First-principles data

HSE06 gives Mo2IrNi in Pmm2 a theoretical electronic band gap of 0.00 eV.
SCAN predicts that WMoSiGe3 in Cm (-1% uniaxial strain along [100]) has a density of electronic states g(E) within roughly 0.2 eV on either side of the Fermi level of 0.117 states/eV per atom.